Simulation summary

| Formula | Symmetry | Method | Volume [Å³ per atom] |
|---|---|---|---|
| ordered Cd0.25Hg0.25Zn0.5S | Aem2 | N12 | 22.0 |
| Nb2CrMn | Fm-3m | AM05 | 14.0 |